Task: estimate the PET-OMat-S (machine-learned potential) result for tetragonal CdPbCs₂Br₅Cl in P4/mmm, tetragonal.
Answer: Voigt–Reuss–Hill shear modulus 9.11 GPa, Hill Young's modulus EH 24.05 GPa, elastic stiffness coefficient c11 34.50 GPa, elastic stiffness coefficient c12 22.68 GPa, elastic stiffness coefficient c13 10.43 GPa and elastic stiffness coefficient c33 43.81 GPa

Q: What does PET-OMat-S (machine-learned potential) give for rhombohedral Fe₃Co₃LiSi₄ in R3m, rhombohedral?
A: The Voigt–Reuss–Hill shear modulus is 82.66 GPa, the Hill Young's modulus EH is 214.6 GPa, the elastic stiffness coefficient c11 is 309.7 GPa, the elastic stiffness coefficient c12 is 137.7 GPa, the elastic stiffness coefficient c13 is 89.99 GPa and the elastic stiffness coefficient c33 is 339.7 GPa.

Q: What does Stillinger-Weber (force field) give for HgZnSeTe in P3m1?
A: The Voigt–Reuss–Hill shear modulus is 20.72 GPa, the Hill Young's modulus EH is 55.03 GPa, the elastic stiffness coefficient c11 is 78.53 GPa, the elastic stiffness coefficient c12 is 39.65 GPa, the elastic stiffness coefficient c13 is 38.25 GPa and the elastic stiffness coefficient c33 is 91.97 GPa.

Task: estimate the MACE-MPA-0 (machine-learned potential) result for Zr3TiO8 in C222.
Answer: Voigt–Reuss–Hill shear modulus 38.74 GPa, Hill Young's modulus EH 107.5 GPa, E_mix (ref. TiO₂ and ZrO₂, both I41/amd) 20.18 meV atom⁻¹, Poisson's ratio from the Hill-averaged bulk and shear moduli 0.387, speed of sound (longitudinal, polycrystalline) 6.925 km/s and S-wave velocity of the polycrystalline material 2.973 km/s

Task: estimate the SevenNet-0 (machine-learned potential) result for Sn4AsP3 in Pm-3m.
Answer: Voigt–Reuss–Hill shear modulus 36.45 GPa, Hill Young's modulus EH 92.11 GPa, maximum phonon frequency at Γ (simulation cell) 162.9 cm^-1, E_mix (ref. SnP and SnAs, both Fm-3m) 17.60 meV atom⁻¹, Poisson's ratio from the Hill-averaged bulk and shear moduli 0.264 and speed of sound (longitudinal, polycrystalline) 4.364 km/s

Task: estimate the PET-OMat-S (machine-learned potential) result for TaNSe in P4/nmm.
Answer: Voigt–Reuss–Hill shear modulus 69.64 GPa, Hill Young's modulus EH 183.5 GPa, elastic stiffness coefficient c11 276.0 GPa, elastic stiffness coefficient c12 141.2 GPa, elastic stiffness coefficient c13 114.1 GPa and elastic stiffness coefficient c33 229.2 GPa

Task: estimate the SevenNet-l3i5 (machine-learned potential) result for ScIn2GaO6 in R3.
Answer: Voigt–Reuss–Hill shear modulus 65.08 GPa, Hill Young's modulus EH 172.8 GPa, elastic stiffness coefficient c11 279.3 GPa, elastic stiffness coefficient c12 148.0 GPa, elastic stiffness coefficient c13 109.7 GPa and elastic stiffness coefficient c33 227.7 GPa

Task: estimate the PET-MAD-S 1.6 (machine-learned potential) result for trigonal WNb₃Hf₂N₆ in P3m1, trigonal.
Answer: Voigt–Reuss–Hill shear modulus 170.4 GPa, Hill Young's modulus EH 420.0 GPa, elastic stiffness coefficient c11 495.3 GPa, elastic stiffness coefficient c12 184.5 GPa, elastic stiffness coefficient c13 108.0 GPa and elastic stiffness coefficient c33 559.3 GPa

Task: estimate the PET-OMat-S (machine-learned potential) result for RuZnB4 in Pmm2.
Answer: Voigt–Reuss–Hill shear modulus 77.98 GPa and Hill Young's modulus EH 207.4 GPa

Task: estimate the SevenNet-0 (machine-learned potential) result for Al2TaNbO8 in Immm.
Answer: Voigt–Reuss–Hill shear modulus 102.9 GPa, Hill Young's modulus EH 264.7 GPa, maximum phonon frequency at Γ (simulation cell) 789.1 cm^-1, E_mix (ref. AlNbO₄ and AlTaO₄, both Cmmm) -0.679 meV atom⁻¹, Poisson's ratio from the Hill-averaged bulk and shear moduli 0.286 and speed of sound (longitudinal, polycrystalline) 7.604 km/s

Q: What does PET-OMAD-S (machine-learned potential) give for WMoSi4 in P21/m?
A: The Voigt–Reuss–Hill shear modulus is 164.0 GPa, the Hill Young's modulus EH is 389.8 GPa and the Poisson's ratio from the Hill-averaged bulk and shear moduli is 0.189.

Q: What does PET-MAD-S 1.6 (machine-learned potential) give for tetragonal Sn₂WHfSi₄O₁₆ in P-4m2, tetragonal?
A: The Voigt–Reuss–Hill shear modulus is 107.0 GPa, the Hill Young's modulus EH is 275.3 GPa, the maximum phonon frequency at Γ (simulation cell) is 1043 cm^-1 and the E_mix (ref. HfSnSi₂O₈ and WSnSi₂O₈, both I-4m2) is -1.891 meV atom⁻¹.